Zr (P63/mmc), Cr migration by the interstitial mechanism | RPBE on r2SCAN geometries (remark: not checked against measurements) | solution energy at the highest saddle point, relative to bulk Cr 2.19 eV
Hf (hafnium) (#194), silver interstitial migration | PBEsol on r2SCAN geometries (remark: not checked against measurements) | solution energy at the highest saddle point, relative to bulk Ag 3.56 eV
Ta (tantalum) (#229), iridium interstitial migration | r2SCAN (remark: not checked against measurements) | solution energy at the highest saddle point, relative to bulk Ir 2.60 eV
MoSi₂ (molybdenum disilicide) (#139), osmium interstitial migration | optB86b-vdW on r2SCAN geometries (remark: not checked against measurements; may not be converged with the cell's size) | solution energy at the highest saddle point, relative to bulk Os 8.16 eV